{"compound": "SnSi4C5", "space_group": "P3m1", "system": "-1.2% biaxial strain in the (0001) plane", "method": "DFT-PBEsol", "strain-induced change in total energy [meV per atom]": 5.295, "average in-plane stress (tensile positive) [GPa]": -6.249}
{"compound": "tetragonal ordered Cd0.5Zn0.5Te", "space_group": "P-4m2, No. 115", "method": "DFT-PBEsol", "directionally averaged hole effective mass (harmonic mean) [mₑ]": 0.157}